Simulation summary

bare anatase-phase TiO$_{2}$ (101) substrate, surface Ti atom (bonded to 5 O, and to Cl of the adsorbate; 0.8 Å below the adsorbate-free surface's top heavy atom; one of 2 alike) beside intact adsorbed SiH2Cl2, θ = 0.86 nm⁻² by r2SCAN ΔSCF on r2SCAN+rVV10 geometries (remark: its lab check passed, but had no case like this; at best metastable, as a reacted form is lower; less sure for a transition metal in a compound) → ΔBE(Ti 2p3/2) vs. the substrate peak -0.11 eV, initial-state Ti 2p3/2 chemical shift referenced to the substrate signal -0.33 eV, Ti 2p3/2 final-state shift vs. the substrate line 0.22 eV
bare (100) face of TiN, surface Ti atom (bonded to 5 N, and to Al of the adsorbate; 0.1 Å below the adsorbate-free surface's top heavy atom) beside the adsorbed product of the step AlMe3 → AlMe2* + Me*, θ = 0.86 nm⁻² by RPBE ΔSCF on r2SCAN+rVV10 geometries (remark: its lab check passed, but had no case like this; the program warned about the relaxation's electronic state; the product may have lower forms) → ΔBE(Ti 2p3/2) vs. the substrate peak -0.11 eV